r²SCAN gives the Ba_Rb defect in rubidium zinc nickel chloride Rb2ZnNiCl6 in P-3 (1/6 substitution) a net magnetic moment of the simulation cell (spin only) of 4.999 μ_B and a largest atomic spin magnetic moment of 1.398 μ_B.